* Ag2SiTe2S (space group Cmc21): HSE06 calculated minimum vertical gap between the valence and conduction bands 1.63 eV, calculated electronic band gap E_g with SOC included 1.23 eV
* copper zinc tin sulphide (space group I-4): Slack's formula on r2SCAN's elastic constants Slack-model lattice thermal conductivity κ_L at room temperature 3.6 W/m·K; vs measured: thermal conductivity = 4.72 W/(m K) (300 K)
* Sr4Ta2O9 (space group P-3c1), (0001) surface: r²SCAN E_vac − E_VBM 2.72 eV
* RaAlBO3F2 (space group P-62c): r²SCAN magnetic moment per atom 0.00 μB per atom
* AlMg2AgS4 (space group Pmn21), (1 1 0) surface: r2SCAN+rVV10 E_vac − E_VBM 6.20 eV
* InSc3S6 (space group R3): r²SCAN volume 21.5 A^3/atom
* AlYSe3 (space group Pm): ensemble Monte Carlo (on r2SCAN's valleys corrected by HSE06) electron mobility parallel to the electric field (Monte Carlo) 91 cm²/(V s), mean electron energy ⟨E⟩ (F = 100 kV/cm) 0.068 eV, average electron transit velocity for the first 50 nm traveled in a 100 kV/cm field 0.74 10⁷ cm/s, electron drift velocity at 100 kV/cm 0.77 10⁷ cm/s
* Al4SiC4 (space group Pnma), temperature: 300: r2SCAN+rVV10 κ_L along the highest-κ direction at room temperature (r2SCAN, BTE) 20.19 W/m·K, isotropic average of the lattice thermal conductivity tensor at room temperature without isotopic disorder (phonon Boltzmann equation, r2SCAN meta-GGA) 19.38 W/m·K, r2SCAN BTE 4ph share of heat-carrying phonon scattering at room temperature 4.9 %, phonon MFP at 50% of cumulative κ_L at room temperature from the Boltzmann transport equation with r2SCAN 66.5 nm, r2SCAN phonon thermal conductivity in the a direction at room temperature from Boltzmann transport theory 18.96 W/m·K, lattice thermal conductivity along the b axis at room temperature (BTE, r2SCAN) 20.19 W/m·K
* Cd4KAs3 (space group R-3m): r2SCAN+rVV10, harmonic lowest zone-center optical phonon frequency from r2SCAN (imaginary modes shown as negative) 35 cm^-1, r2SCAN wavenumber of the highest optical mode at Γ excluding the non-analytical term 196 cm^-1, minimum r2SCAN phonon frequency at cell-doubling zone-boundary points (negative if imaginary) 8 cm^-1, phonon cutoff frequency from r2SCAN 208 cm^-1
* RuB2 (space group Pmmn): r²SCAN rms electron velocity at the Fermi level 5.02 10⁵ m/s, a-axis plasma energy ħω_p 3.25 eV, plasma frequency along the b axis 4.31 eV, c-axis plasma frequency 3.29 eV
* C-type aluminium metaphosphate (space group Cc): r²SCAN hydrostatic piezoelectric coefficient d_h 0.21 pC/N, max. piezoelectric shear coefficient d_shear 0.4 pC/N, k²_max (thickness-shear mode) 0.0 %
* zinc rhodate spinel: HSE06 magnetic moment per atom 0.00 μB per atom
* calcium pyroantimonate (space group Imma): Boltzmann equation in the hybrid HSE06 relative coherence contribution to the lattice thermal conductivity at room temperature (BTE, HSE06) 24.00 %, anisotropy factor κ_lat(max)/κ_lat(min) at room temperature from the BTE with the HSE06 hybrid functional 1.36, HSE06 Boltzmann-transport lattice thermal conductivity κ_l along the poorest-conducting direction at room temperature 2.41 W/m·K, HSE06-BTE average phonon linewidth normalized by frequency at room temperature 4.80 %, HSE06 lattice thermal conductivity κ_lat at room temperature, averaged over x, y and z 2.81 W/m·K
* strontium copper tellurate (space group I4/m), element: Cu: PBEsol+U+V mean Hubbard parameter U from linear-response calculations 9.76 eV, average metal–ligand intersite Hubbard V from linear response 1.26 eV, PBEsol+U+V d-orbital weight at the VBM 2 %
* Pd4Li3 (space group I4/mmm): r2SCAN+rVV10 mass density 8.18 g/cm^3, energy above the lowest-energy combination of other phases 48 meV atom⁻¹, E_coh 3.54 eV per atom, DOS at E_F 0.37 per eV per atom
* ordered Cs1.5Na0.5S (space group P21/m), temperature: 600, bands: hse06, carriers: electrons, doping: 19: strained cells' levels (r2SCAN, without spin-orbit coupling) electron deformation potential 1.4 eV